Calculated properties

Cleavage through a sheet of Ag on Co sites in the (0001) plane of Co (P63/mmc) (4.78 Ag per nm² or 1 per 4 primitive cells of the plane, neutral cell, cut between atomic planes 1.98 Å apart) was studied in PBEsol, where its rigid decohesion energy at an opening of 2.2 Å equals 4.182 J m⁻² and its decohesion energy for complete rigid separation equals 4.483 J m⁻².

Va$_\text{N}$-mediated F$_\text{N}$ diffusion in θ-TaN (path: the lowest for long-range travel within one plane) was studied in RPBE (remark: a rival form or path lies close; a doubtful electronic state; not checked against measurements), where its pressure derivative of the migration barrier, dE_m/dP equals 3.0 Å³, its strain derivative of the migration barrier for biaxial strain in the (001) plane (tensile positive) equals -36 meV/%, its minimum strain derivative of the migration barrier over orientations, uniaxial stress along [100] (tensile strain positive) equals -32 meV/% and its highest change in migration barrier per unit tensile strain over all orientations, uniaxial stress along [100] equals 26 meV/%.

gaseous RhF3 was studied in ωB97M(2)//PBE0-D3(BJ), where its E$_{BS}$(M$_{S}$ = 0) − E(S = 1) equals 35.2 kJ mol⁻¹.

Within PBEsol, the step edge parallel to [1$\bar{1}$0] between (110) terraces of AlRu (Pm$\bar{3}$m) (unreconstructed single-layer step, vicinal (3 3 $\bar{1}$) surface, terrace width 8.9 Å, second most stable edge termination in PBEsol at mid-range chemical potentials, lowest-coordinated atom Ru (CN 7), deficit of 0.5 Al atoms per period relative to bulk and terraces) (remark: such dipoles came out smaller than the few measured ones) is found to have a step dipole moment per repeat unit (positive when it reduces the work function) of -0.003 D.

gaseous SiCl3(NH3)⁻ (singlet, in loosely held pieces, anion of: amminetrichlorosilicon) was studied in ωB97X-D3(BJ), where its Hirshfeld partial charge on silicon equals -0.02 e and its Hirshfeld charge q(Cl) per atom equals -0.29 e.

An O atom (bonded to 3 In and 1 Zn; 3.23 Å from the defect) at an O vacancy (charge 0; the missing O was bonded to 2 In and 1 Zn; nearest metals In at 1.6 Å, In at 1.9 Å, Zn at 3.4 Å, Zn at 3.4 Å and Zn at 3.5 Å) in amorphous InGaZnO4 of low density (5.53 g/cm³) was studied in r²SCAN (remark: such values missed their lab check; a learned potential made the glass), where its ¹⁷O QCC (C_Q) equals -1.44 MHz and its EFG asymmetry parameter η equals 0.45.

a threefold-coordinated Ge with two Si and one Ge neighbours and an unpaired dangling bond, near SiO$_{2}$ on relaxed Si$_{0.75}$Ge$_{0.25}$(001) (0.9 Å into the Si0.75Ge0.25 from interface 1, total charge +1, reaction: Ge-H + H on an anion → bare Ge + H2) was studied in HISS (remark: one path at one site in one model; the same calculation in HSE06 missed its lab check), where its transition-state energy relative to an isolated neutral dangling bond, gas-phase H$_{2}$ and a hole at the valence-band maximum of Si$_{0.75}$Ge$_{0.25}$ equals 0.49 eV and its E$_{FS}$ relative to isolated DB⁰ + H$_{2}$(g) + h⁺ at the Si$_{0.75}$Ge$_{0.25}$ VBM equals 0.02 eV.

Within r2SCAN on r2SCAN+rVV10 geometries, a free-standing (0001) film of 8 cation layers cut from α (corundum, R-3c) Al2O3 (indexed on a 4.8 × 4.8 × 13.0 Å cell, with 1 H2O taken up on each face per 20 Å² cell) (remark: not checked against measurements; sensitive to the arrangement of H) is found to have an absolute value of the vacuum-level discontinuity across the film of 0.01 eV.

Within r²SCAN, an O atom (bonded to 3 In and 1 Ga; to 2 In and 1 Ga without the defect; 3.44 Å from the defect) at an O vacancy holding one H (charge -1; as H on metal; the missing O was bonded to 2 In and 1 Ga; nearest metals In at 1.8 Å, In at 2.1 Å, Ga at 2.1 Å, In at 3.7 Å and Ga at 3.7 Å) in a-In-Ga-O (cation ratio In:Ga = 1:1) (remark: not checked against measurements; a learned potential made the glass; metals trap two of the electrons, and in HSE06 such forms are almost never as stable as charge +1; without the cell's charged background, about 0.2 eV higher per unit of positive charge; with the core hole its sign may differ) is found to have an initial-state O 1s core-level shift (CLS) from the mean O binding energy in the defect-free film of -0.11 eV and an initial-state contribution to the O 1s binding energy shift, referenced to the same atom with no defect present of 0.18 eV.

gaseous BiPh (name: phenylbismuth) was studied in binary-encounter-Bethe (BEB) theory on Hartree-Fock orbitals with an ωB97M-V threshold (remark: not checked against measurements), where its total electron-impact ionization cross section Q$_{ion}$(8 eV) equals 0.160 Å², its total electron-impact ionization cross section Q$_{ion}$(10 eV) equals 0.972 Å², its total electron-impact ionization cross section Q$_{ion}$(12 eV) equals 2.54 Å², its total electron-impact ionization cross section Q$_{ion}$(15 eV) equals 4.76 Å², its total electron-impact ionization cross section Q$_{ion}$(20 eV) equals 8.36 Å² and its total electron-impact ionization cross section Q$_{ion}$(30 eV) equals 13.3 Å².

Within ωB97X-D3(BJ), gaseous ZrCpF (name: (cyclopentadienyl)fluorozirconium) is found to have a shortest Zr–C bond length (central atom to ligand) of 2.432 Å, a longest centre–ligand distance r$_{max}$(Zr–C) of 2.532 Å, a r(Zr-F) of 1.956 Å and a Cg–Zr–F angle (Cg = Cp ring centroid) of 173 deg.

Within r²SCAN, an H atom (neighbours Zn at 1.54 Å (which has 3 O), In at 2.20 Å (5 O); nearest O at 2.34 and 2.42 Å) at an O vacancy holding one H (charge -1; as H on metal; the missing O was bonded to 1 In, 2 Ga and 1 Zn; nearest metals Ga at 1.3 Å, In at 1.7 Å, Zn at 2.7 Å, Ga at 3.1 Å and Zn at 3.3 Å) in amorphous In-Ga-Zn oxide (In:Ga:Zn = 2:1:3) (remark: such values missed their lab check, which had only other elements; a learned potential made the glass; metals trap two of the electrons, and in HSE06 such forms are almost never as stable as charge +1) is found to have a quadrupolar coupling C_Q(²H) of 0.068 MHz and an EFG asymmetry parameter η of 0.23.